DFT results

Within r²SCAN, Bi2Sb2As3P (Cm) is found to have a mean atomic volume of 27.2 A^3/atom.